Computed values

At the HSE06 on r2SCAN+rVV10 geometries level, perovskite SrTiO<sub>3</sub> with 3 Sr replaced by Y and 3 Ti by Al in a supercell of 8 formula units (one special quasirandom structure, stress-free) (remark: not checked against measurements) shows an energy relative to 0.625 perovskite SrTiO3 + 0.375 perovskite YAlO3 of 201.2 meV per formula unit.